Simulation summary

HSE06@PBE predicts that Zn3P2O8 (#15) (ε_[001] = +2.4%, uniaxial) has a computed VBM–CBM gap of 5.28 eV.